Computed values

| formula | symmetry | method | result |
|---|---|---|---|
| CsKO7U2 | P4/mmm | r2SCAN shifted to the HSE06 gap | refractive index perpendicular to the c axis at 589 nm 2.06; n (E ∥ c, λ = 589 nm) 2.04 |
| HfSb6Sc5 | C2/m | r2SCAN+rVV10 | bare intraband plasma frequency ħω_p 3.34 eV; energy of the lowest-lying plasmon 16.11 eV; opaque-surface solar absorptance α_sol 56 %; daylight transmittance of a 10 nm film 28 %; spectral width of the hyperbolic regime 0.00 eV; avg. Im ε_inter for λ from 800 to 2500 nm 11 |
| Y2Pt6Ge | C2/m | r2SCAN | 4p-projected electron count per Ge site in the occupied bands 2.8; centre of gravity of the occupied Ge 4p states with respect to the Fermi energy -4.90 eV |
| Al4MnNi15 | P4/mmm | r2SCAN | formation energy per atom -0.38 eV atom⁻¹ |
| C14H32CaN10O16 | P-1 | r2SCAN+rVV10 | calcium electric field gradient (V_zz) 0.68 ×10²¹ V/m²; η of the EFG at Ca 0.81; Ca quadrupolar coupling constant C_Q (absolute value) 0.675 MHz; highest nuclear quadrupole resonance frequency of calcium 0.134 MHz |
| MoRh6Pt2 | C2/m | r2SCAN | density of states at the Fermi level 0.99 per eV per atom |
| GaSe4Th5 | I4/m | r2SCAN+rVV10 | lightness in the CIE L*a*b* color space 72; a* value 3; colour coordinate b* 9; chroma C* 9 |
| Tl4Pm3ErS8 | R-3m | r2SCAN+rVV10 | effective mass of holes in the a–b plane 0.54 m₀; c-axis hole mass m_h,c 0.21 m₀ |
| Pd8PtSb2 | Immm | r2SCAN | 44 component of the elastic stiffness tensor in Voigt notation 75.5 GPa; 55 component of the elastic stiffness tensor in Voigt notation 43.8 GPa; 66 component of the elastic stiffness tensor in Voigt notation 51.0 GPa |
| La5B3O13 | P63/m | r2SCAN | magnetic polarization J 0.087 T; DOS spin polarization at E_F -100 % |
| ordered Ba0.75Ca0.25Te | Cmmm | r2SCAN+rVV10 | distance to the convex hull 35 meV atom⁻¹; cohesive energy E_c 4.40 eV atom⁻¹; calculated density 4.95 g/cm^3; E_form (SOC) -2.025 eV atom⁻¹ |
| Br6HfMn | P-31c | r2SCAN+U+rVV10 | splitting between the top valence band and the next same-spin band 0.00 eV |